Simulation summary

| compound | space group | method | result |
|---|---|---|---|
| Ca3Au2Ga4 | C2/m | r²SCAN | average Bader volume of Ca 13.7 Å3; average Bader volume of Au 30.6 Å3; average Bader volume of Ga 22.8 Å3 |
| C5H10CuO6 | P2_1 | r2SCAN+rVV10 | average Bader volume of Cu 10.0 Å3; average Bader volume of H 4.4 Å3; average Bader volume of C 6.9 Å3; average Bader volume of O 15.3 Å3 |
| Sr2Pd4BiSb3 | P-4m2 | r²SCAN | average Bader volume of Sr 19.9 Å3; average Bader volume of Pd 22.9 Å3; average Bader volume of Bi 27.0 Å3; average Bader volume of Sb 27.0 Å3 |
| C14H14S2 | P2_1 | r2SCAN+rVV10 | average Bader volume of C 10.8 Å3; average Bader volume of H 6.7 Å3; average Bader volume of S 26.5 Å3 |